{"formula": "Br-modified Mo(110) (4.8 Br nm⁻² added to the bare surface)", "case": "recoil ejection of Br from the surface, kick along the outward normal to the Br atom, which has 3 Br-Mo bonds to the surface and is outermost, 0.84 nm² cell at 0 K", "xc": "r²SCAN+rVV10 on r²SCAN geometries", "remark": "the same calculation in r2SCAN missed its lab check on differences between elements' cohesive energies", "energy to remove a neutral Br atom to infinity without relaxation [eV]": 4.32}
{"formula": "amorphous InGaZnO4", "case": "O atom (neighbours Zn at 1.97 Å (which has 4 O), Ga at 1.99 Å (5 O), In at 2.13 Å (5 O), Zn at 2.16 Å (5 O)), defect-free, quenched sample 2, 1 eV broadening, energy scale calibrated to ZnO's measured peak", "xc": "LAK with a full core hole on r²SCAN geometries", "remark": "not checked against measurements; a learned potential made the glass", "X-ray absorption cross-section σ at O K-edge peak 1 of 4 [Mb]": 0.77, "O K-edge absorption cross section at the 2nd of 4 peaks [Mb]": 1.20, "oxygen K-edge X-ray absorption cross section at peak 3 of 4 [Mb]": 0.70, "peak absorption cross section σ_peak at the oxygen K edge (4th peak out of 4) [Mb]": 0.64}
{"formula": "nitrogen adatom on NH-precovered ruthenium (0001) (9.8 × 10¹⁴ NH per cm²)", "case": "1.02 nm² cell", "xc": "r²SCAN+rVV10//rev-vdW-DF2", "remark": "the same calculation in rev-vdW-DF2 missed its lab check on clean surfaces", "formation energy relative to NH3(g) and H2(g) [eV]": 0.88, "E_ads − E_ads(clean surface), positive if weaker [eV]": 1.26}
{"formula": "SiCl4 adsorbed on Si/Ti-terminated Ti5Si3(0001)", "xc": "rev-vdW-DF2", "remark": "the program warned about an electronic state; some starts fell apart, so it may be short-lived", "smallest bond length between Cl of the adsorbate and Ti of the surface [Å]": 2.40, "smallest bond length between Si of the adsorbate and Ti of the surface [Å]": 2.74, "max. Cl-Si bond length (adsorbate) [Å]": 2.41}
{"formula": "clean C54-TiSi2(001)", "case": "reaction [C4H9S]* + Ru(tmm)(CO)3 → [C4H9S]Ru(tmm)(CO)2* + CO (Ru(tmm)(CO)3 = tricarbonyl(trimethylenemethane)ruthenium) at a full inhibitor layer of butanethiol (bound by BuSH → C4H9S* + H*; 5.1 per nm²), less one molecule per cell,, 1.57 nm² cell", "xc": "optB88-vdW//r²SCAN+rVV10", "remark": "not checked against measurements; a higher saddle may lie on the way; an unconfirmed saddle; the slab has a lower form", "TS energy relative to separated reactants [eV]": 1.09, "energy barrier with respect to the adsorbed state [eV]": 1.69}
{"formula": "the reaction C2H5* → C2H4* + H* on Al-terminated RuAl(100)", "xc": "harmonic transition-state theory on r²SCAN+rVV10//rev-vdW-DF2", "remark": "the same calculation in rev-vdW-DF2 missed its lab check on barriers", "log10(k_f/s⁻¹) at 200 °C": 0.0, "log10(k_f/s⁻¹) at 300 °C": 2.3, "log10(k_f/s⁻¹) at 400 °C": 3.9, "log10 of the reverse rate constant in s⁻¹ at 300 °C, per site at unit coverages": 8.3}
{"formula": "α-cristobalite SiO2(101) with 4.9 single silanols per nm²", "case": "reaction O-H* + Ni(acac)2 → O-Ni(acac)* + Hacac (first ligand exchange), 1.63 nm² cell", "xc": "RPBE//r²SCAN+rVV10", "remark": "r2SCAN+rVV10 missed its lab check on barriers; a spin crossing wasn't calculated", "overall reaction barrier, maximum energy rise from any state to a subsequent state, including product desorption [eV]": 1.30}
{"formula": "second saddle point along the path for aqueous-phase Si–N cleavage by HF2⁻ in a SiF3–NH2 cluster representing silicon nitride", "case": "3 further explicit waters, etchant at 1 mol/L, associative path; at this point: 2 H transfers", "xc": "ωB97M-V/SMD//B3LYP-D4", "Wiberg index of the scissile Si–N bond to the leaving group": 0.66, "intrinsic atomic orbital (IAO) charge on the Si center [e]": 2.04, "IAO-derived partial atomic charge on the N being displaced [e]": -0.94}
{"formula": "reaction [Ni(C2H3O2)(H2O)5]⁺(aq) ⇌ [Ni(C2H3O2)(OH)(H2O)4](aq) + H⁺(aq)", "case": "ligand, in any protonation state: acetate", "xc": "ωB97M-V/C-PCM//B3LYP-D4 with no outer waters and a literature proton hydration energy", "remark": "the same calculation in ωB97M-V/SMD missed its lab check", "acid ionization constant (pK_a) at 25 °C": 11.6}
{"formula": "step in which adsorbed N2H4 and adsorbed F react to give adsorbed NH2NH and adsorbed HF on Rh(111)", "xc": "rev-vdW-DF2", "remark": "this method missed its lab check; a lower minimum lies just before the saddle", "transition-state energy relative to the separately adsorbed reactants [eV]": 0.03}
{"formula": "B substituting for one Co atom at a depth of 2.1 Å in Al/Co-terminated CoAl(110)", "case": "B relaxes off the site", "xc": "rev-vdW-DF2", "Δz of B from the topmost clean-surface atoms (positive outward) [Å]": -1.11, "distance of B from the ideal lattice position [Å]": 1.34, "distance between B and the closest Co atom [Å]": 2.06, "distance between B and the closest Al atom [Å]": 2.18, "Bader net atomic charge Q(B) [e]": -0.81, "largest atomic displacement in the host lattice [Å]": 0.94}
{"formula": "non-crystalline In-Ga oxide of metal composition In:Ga = 1:5", "case": "O atom (bonded to 3 Ga; 3.13 Å from the defect) at an O vacancy (charge 0; the missing O was bonded to 1 In and 2 Ga; nearest metals In at 1.5 Å, Ga at 1.8 Å, Ga at 2.5 Å, Ga at 3.4 Å and Ga at 3.7 Å)", "xc": "HSE06 on r²SCAN geometries", "remark": "such values missed their lab check; a learned potential made the glass", "¹⁷O quadrupolar coupling constant C_Q [MHz]": 7.01}
{"formula": "adsorbate-free Ge(001)-(2×1)", "case": "reaction GeH2(g) → GeH2* (addition to dangling bonds; the Ge atom bridges the two sites) at the two atoms of one dimer (bare Ge and bare Ge), 2.56 nm² cell", "xc": "r²SCAN+rVV10", "change in zero-point energy from the separated reactants to the product [eV]": 0.13}
{"formula": "Ni2Al3", "sg": "P-3m1", "case": "Al vacancy, site of multiplicity 2 and symmetry 3m.", "xc": "RPBE + dilute-defect thermodynamics", "remark": "the same calculation in r2SCAN missed its lab check on diffusion in compounds", "effective defect formation energy E_f,eff from the local Arrhenius slope of concentration at 300 °C, stoichiometric compound [eV]": 2.68, "E_f^eff (300 °C, 0.2 at.% excess Al) [eV]": 2.88, "E_f^eff (300 °C, 0.2 at.% excess Ni) [eV]": 2.33}
{"formula": "gaseous CoH(chd)⁻", "case": "quartet, anion of: (1,3-cyclohexadiene)hydridocobalt", "xc": "PBE0-D3(BJ)//ωB97X-D3(BJ)", "remark": "the doublet is spin-contaminated, so the true gap may differ much; a ground state's spin is unsure", "electronic energy difference E(doublet) − E(quartet) [eV]": 0.14}
{"formula": "monoclinic hafnia", "case": "silicon–hydrogen complex (Si_Hf–H_i), charge +1, C1 symmetry, local vibrational mode: the 2nd highest of 6, a bend or wag of H across its bond to O", "xc": "r2SCAN meta-GGA", "harmonic wavenumber [cm-1]": 1093, "ω_harm (¹⁶O→¹⁸O, one O at 0.99 Å from defect H) [cm-1]": 1091}
{"formula": "non-crystalline In-Zn oxide of metal composition In:Zn = 1:2", "case": "Zn atom (bonded to 4 O; 3.55 Å from the defect) at an O vacancy (charge 0; the missing O was bonded to 2 In and 2 Zn; nearest metals Zn at 1.7 Å, In at 1.8 Å, In at 2.1 Å, Zn at 2.9 Å and Zn at 3.5 Å)", "xc": "r2SCAN meta-GGA", "remark": "not checked against measurements; a learned potential made the glass; it may ionize in a larger cell; with the core hole its sign may differ", "Zn 1s XPS binding energy shift (initial-state approximation) referenced to the mean of all Zn sites in the defect-free film [eV]": 0.06, "initial-state contribution to the Zn 1s binding energy shift, referenced to the same atom with no defect present [eV]": -0.08}
{"formula": "isolated neutral C–Y diatomic system", "case": "lowest electronic state found, spin-unrestricted", "xc": "scalar-relativistic Hartree-Fock", "remark": "unlike r2SCAN's", "number of unpaired electrons (n_α − n_β) at r = 0.4 Å": 3}
{"formula": "polar orthorhombic (Pca21) Hf0.5Zr0.5O2 with Sr on 3.12% of the cation sites and compensating vacancies on 1.56% of the O sites", "case": "stress-free, one quasi-random Zr16Hf15SrO63 cell", "xc": "r²SCAN+rVV10", "effective coordination number of strontium": 6.3, "mean bond length around Sr [Å]": 2.440, "effective coordination number of hafnium": 6.7, "mean bond length around Hf [Å]": 2.129, "effective coordination number of zirconium": 6.6, "mean bond length around Zr [Å]": 2.143}
{"formula": "CH2 adsorbed on the clean, buckled-dimer Si(100)-p(2×2) surface", "case": "coverage 0.85 per nm², intact", "xc": "r²SCAN+rVV10", "remark": "this method missed its lab check", "adsorption energy (negative if bound) [eV]": -4.82}
{"formula": "a-Ta2O5 (4.7 OH/nm²)", "case": "reaction O-H* + Ru(EtCp)2 → O-Ru(EtCp)* + EtCpH (Ru(EtCp)2 = bis(ethylcyclopentadienyl)ruthenium) at a full inhibitor layer of bis(dimethylamino)dimethylsilane (bound by SiMe2(NMe2)2 + H* → SiC4H12N* + C2H7N; 3.1 per nm²), less one molecule per cell,, 1.27 nm² cell, gas at 10 Pa", "xc": "transition-state theory on HSE06-D3(BJ)//r²SCAN+rVV10", "remark": "not checked against measurements; no saddle was found; one patch of a glass that a learned potential made; the products lie above the transition state; the slab has a lower form; with estimated vibrations", "common logarithm of the net per-site reaction rate in s⁻¹ at 150 °C, competition from other reactions ignored": -19.0, "common logarithm of the net per-site reaction rate in s⁻¹ at 250 °C, competition from other reactions ignored": -14.5, "common logarithm of the net per-site reaction rate in s⁻¹ at 350 °C, competition from other reactions ignored": -11.5}
{"formula": "Os2Al3", "sg": "#139", "case": "off-center N on Os's site", "xc": "LAK + defect scattering theory", "remark": "not checked against measurements; spin-orbit coupling would change it", "direction-averaged residual resistivity per atomic percent in the dilute limit [μΩ cm per at.%]": 70.0}
{"formula": "the gas-phase reaction HfCp2Cl2 → HfCp2Cl + Cl", "xc": "optB88-vdW//PBE0-D3(BJ)", "remark": "not checked against measurements", "enthalpy of reaction at 298 K [kJ mol⁻¹]": 445.2}
{"formula": "O interstitial in amorphous In-Zn-O (In:Zn = 1:3)", "case": "at a site where it rests at charge 0 as a peroxide ion, with O bonded to Zn at 1.98 Å, In at 2.18 Å, and O bonded to Zn at 1.94 Å, Zn at 2.08 Å, In at 2.27 Å", "xc": "HSE06 hybrid DFT", "remark": "a learned potential made the glass; not checked against measurements, and a related check on crystals missed; a single hole may be bound too weakly; one site in one model; includes a lasting rearrangement of the glass", "effective electron correlation energy (U) [eV]": -0.78}
{"formula": "solid C3H6Cl6Ge3 (SMILES [Cl][Ge]1([Cl])[CH2][Ge]([Cl])([Cl])[CH2][Ge]([Cl])([Cl])[CH2]1)", "case": "molecular crystal, space group P-1, 2 formula units per primitive cell, hypothetical packing copied from the Si analogue", "xc": "r²SCAN+rVV10//rev-vdW-DF2", "remark": "the same calculation in rev-vdW-DF2 missed its lab check on differences between like compounds", "ΔE_sub (static, no vibrations) [kJ mol⁻¹]": 116.7, "latent heat of sublimation at 298 K [kJ mol⁻¹]": 112.1}
{"formula": "IrGa2", "sg": "#63", "case": "r2SCAN structure, axes a < c < b", "xc": "r2SCAN meta-GGA", "ballistic conductance per unit area across the (001) plane [×10¹⁵ S/m²]": 0.196, "ballistic conductance per unit area across the (100) plane [×10¹⁵ S/m²]": 0.583, "ballistic conductance per unit area across the (010) plane [×10¹⁵ S/m²]": 0.184, "ballistic conductance per unit area across the (110) plane [×10¹⁵ S/m²]": 0.561, "ballistic conductance per unit area across the (101) plane [×10¹⁵ S/m²]": 0.553, "ballistic conductance per unit area across the (011) plane [×10¹⁵ S/m²]": 0.185}
{"formula": "Ta(CH3)2* + H* → Ta(CH3)* + CH4* on Si-terminated TaSi2(10-12)", "xc": "harmonic transition-state theory on RPBE//rev-vdW-DF2", "log10(k_f/s⁻¹) at 200 °C, per site at unit coverages": 5.8, "log10(k_f/s⁻¹) at 300 °C, per site at unit coverages": 7.1, "log10(k_f/s⁻¹) at 400 °C, per site at unit coverages": 8.0, "log10 of the reverse rate constant in s⁻¹ at 300 °C, per site at unit coverages": -1.9}
{"formula": "Ru2Si", "sg": "#62", "case": "ruthenium vacancy defect (Vac_Ru), the 4c Ru site whose nearest neighbor is Si at 2.44 Å", "xc": "r²SCAN + dilute-defect thermodynamics", "remark": "not checked against measurements", "effective defect formation energy in the stoichiometric compound at low temperature [eV]": 1.48}
{"formula": "reaction MoCl5(g) + 13/2 SiHCl3(g) → MoSi2(s) + 9/2 SiCl4(g) + 13/2 HCl(g)", "xc": "CCSD(T) with measured sublimation enthalpies and rev-vdW-DF2's formation energy of the solid", "ΔH(298 K) of reaction [eV]": -1.56}
{"formula": "Hf2Ga3", "sg": "Fdd2", "case": "r2SCAN structure, axes c < a < b", "xc": "r²SCAN + Boltzmann transport with a constant mean free path", "remark": "this method missed its lab check", "ordinary Hall coefficient for B ∥ a and ω_cτ ≪ 1 at 295 K (R_H < 0 for electrons) [×10⁻¹⁰ m³/C]": 3.23, "ordinary Hall coefficient for B ∥ b and ω_cτ ≪ 1 at 295 K (R_H < 0 for electrons) [×10⁻¹⁰ m³/C]": 0.882, "low-field ordinary Hall coefficient R_H at 295 K for B ∥ c [×10⁻¹⁰ m³/C]": 8.73, "ordinary R_H at 295 K (low-field limit, directional average, negative if electron-like) [×10⁻¹⁰ m³/C]": 4.28}
{"formula": "the gas-phase dissociative electron attachment e⁻ + SnOI → SnI⁻ + O", "xc": "PBE0-D3(BJ)//ωB97X-D3(BJ)", "remark": "not checked against measurements", "thermodynamic threshold energy at 0 K [eV]": 1.80}
{"formula": "gas-phase reaction Hf(N(CH3)2)3Cp → Hf(CH3NCH2)(N(CH3)2)Cp + HN(CH3)2", "xc": "transition-state theory on r²SCAN-D4//PBE0-D3(BJ) with Lindemann falloff", "remark": "the same calculation in ωB97M-V missed its lab check on main-group rates; the saddle lies below the separated products", "log10 of the upper-bound rate coefficient in s⁻¹ (300 °C, 100 Pa N2 buffer gas)": -1.2}